Calculated properties

Within r2SCAN, IrAl4Ge (I41/amd) is found to have a plasma energy of 5.0 eV, a root mean square Fermi speed of 0.80 ×10⁶ m/s, a states of both spins at Fermi level of 0.26 per eV per atom, an electron phonon coupling lambda of 0.38, a transport electron phonon coupling of 0.38 and a phonon energy below which half of the transport coupling lies of 21 meV.
Ca2ZnSb2 (Ibam, orthorhombic) was studied in r²SCAN+rVV10, where its rms displacement along one axis at 298 K (Ca) equals 0.118 Å, its rms displacement along one axis at 298 K (Zn) equals 0.112 Å and its rms displacement along one axis at 298 K (Sb) equals 0.104 Å.
Sr3Ga3N5 (P-1, triclinic) was studied in r2SCAN, where its strongest infrared line equals 432 cm-1, its strongest infrared line's intensity equals 2215 km/mol, its total infrared intensity equals 10724 km/mol and its highest polar longitudinal frequency equals 717 cm-1.
Within HSE06 + spin-orbit coupling, half-Heusler TiIrAs is found to have a undoped carriers of each sign (900 K) of 1.4e+16 per cm³.
Within HSE06 + spin-orbit coupling, In2Te3 (Cc, monoclinic) is found to have a undoped conductivity over relaxation time (600 K) of 0.00012 ×10¹⁸ per Ω m s and a undoped conductivity over relaxation time (900 K) of 0.0060 ×10¹⁸ per Ω m s.
Within r²SCAN+U and HSE06, MnO2 (P42/m, tetragonal) is found to have a strongest infrared line of 474 cm-1, a strongest infrared line's intensity of 845 km/mol, a total infrared intensity of 3350 km/mol and a highest polar longitudinal frequency of 800 cm-1.
Within HSE06 + spin-orbit coupling, hole carriers in Ba2BiTaO6 (R-3, rhombohedral) is found to have a Seebeck coefficient at 900 K (doping 1e+18 per cm³) of 654 μV/K, a Seebeck coefficient at 900 K (doping 1e+19 per cm³) of 456 μV/K, a Seebeck coefficient at 900 K (doping 1e+20 per cm³) of 265 μV/K and a Seebeck coefficient at 900 K (doping 1e+21 per cm³) of 110 μV/K.
Within HSE06 + spin-orbit coupling, KCuZrS3 (Cmcm, orthorhombic) is found to have a undoped conductivity over relaxation time (900 K) of 0.0013 ×10¹⁸ per Ω m s.
Electrons in the conduction band of Sr3Ga2P4 (Pnnm, orthorhombic) was studied in HSE06 + spin-orbit coupling, where its Seebeck coefficient at 900 K (doping 1e+18 per cm³) equals -606 μV/K, its Seebeck coefficient at 900 K (doping 1e+19 per cm³) equals -411 μV/K, its Seebeck coefficient at 900 K (doping 1e+20 per cm³) equals -215 μV/K and its Seebeck coefficient at 900 K (doping 1e+21 per cm³) equals -42 μV/K.
Electrons in the conduction band of CaBi2HfO6 (R3, rhombohedral) was studied in r²SCAN + spin-orbit coupling, where its Seebeck coefficient at 900 K (doping 1e+18 per cm³) equals -712 μV/K, its Seebeck coefficient at 900 K (doping 1e+19 per cm³) equals -514 μV/K, its Seebeck coefficient at 900 K (doping 1e+20 per cm³) equals -317 μV/K and its Seebeck coefficient at 900 K (doping 1e+21 per cm³) equals -132 μV/K.
Within r²SCAN+rVV10, alpha-HIO3 (at 300 K) is found to have a lattice thermal conductivity (a) of 1.7 W/(m K), a lattice thermal conductivity (b) of 2.6 W/(m K) and a lattice thermal conductivity (c) of 2.2 W/(m K).
NaMnF4 (P21/c) was studied in r²SCAN+U, where its vibrational free energy (50 K) equals 51 meV/atom, its vibrational free energy (100 K) equals 49 meV/atom, its vibrational free energy (200 K) equals 37 meV/atom, its vibrational free energy (298 K) equals 15 meV/atom, its vibrational free energy (600 K) equals -88 meV/atom and its vibrational free energy (1000 K) equals -284 meV/atom.